DFT results

According to r²SCAN+U, FeLi3O3 (Pnma) has a bulk modulus K of 81 GPa.
According to r²SCAN+rVV10, AlGaO2 (R-3m) has a bulk modulus K of 181 GPa.
At the r²SCAN+rVV10 level, MnReF6 (R-3) shows a bulk modulus K of 33 GPa.
Experimentally, ZnCu (Pm-3m) has a bulk modulus of 116.1 GPa (298 K, adiabatic, from single-crystal elastic constants, ultrasonic). At the DFT-r2SCAN level, β-brass (ZnCu) shows a bulk modulus K of 136 GPa.
At the DFT-r2SCAN level, Ti3Ca2O8 (C2/m) shows a bulk modulus K of 141 GPa.
At the r²SCAN+rVV10 level, Zr2HfN2H (P-3m1) shows a bulk modulus K of 212 GPa.
According to DFT-r2SCAN, Ag6TeO8 (R-3) has a bulk modulus K of 46 GPa.
At the r²SCAN+rVV10 level, TiAs (P63/mmc) shows a bulk modulus K of 131 GPa.
According to DFT-r2SCAN, Ti4Fe2As3 (Amm2) has a bulk modulus K of 149 GPa.
At the r²SCAN+rVV10 level, K3GeTe3 (C2/c) shows a bulk modulus K of 13 GPa.
According to r²SCAN+rVV10, Cd3Ag5 (Cmmm) has a bulk modulus K of 99 GPa.
According to DFT-r2SCAN, stannite ZnAg2SiS4 has a bulk modulus K of 69 GPa.
At the DFT-r2SCAN level, In4IrLa (Pmma) shows a bulk modulus K of 84 GPa.
At the DFT-r2SCAN level, HfPt2Si (Cmcm) shows a bulk modulus K of 223 GPa.
At the DFT-r2SCAN level, MgTe2O5 (Pbcn) shows a bulk modulus K of 65 GPa.
According to DFT-r2SCAN, Rh7Sc4Ge6 (Im-3m) has a bulk modulus K of 166 GPa.
At the DFT-r2SCAN level, Al2NiMn (P4/mmm) shows a bulk modulus K of 112 GPa.
According to r²SCAN+U, pseudobrookite TiFe2O5 has a bulk modulus K of 189 GPa.
At the r²SCAN+rVV10 level, ZnBa2P2 (Ibam) shows a bulk modulus K of 47 GPa.
According to r²SCAN+U, TaTi4Ca4NaSi5O25 (P1) has a bulk modulus K of 127 GPa.
According to DFT-r2SCAN, Mo3Cr22Ni50 (P1) has a bulk modulus K of 189 GPa.
At the DFT-r2SCAN level, La6BO6N3 (Cmcm) shows a bulk modulus K of 136 GPa.
Experiment gives Cr2O3 (R-3c) a bulk modulus of 238 GPa (eskolaite (corundum), 298 K, isothermal, K' fixed at 4). At the r²SCAN+U level, Cr2O3 (R-3c) shows a bulk modulus K of 233 GPa.
According to r²SCAN+rVV10, GaCd2CuSe2S2 (Cm) has a bulk modulus K of 59 GPa.